DFT results

Formula	System	Functional	Remark	Alloy formation energy referenced to the corresponding GaAlTe2 and InAlTe2 sheets [meV atom⁻¹]
Al3 Ga2 In1 Te6	2D form	revPBE	doubtful: it includes the strain energy of another functional's geometry	-0.837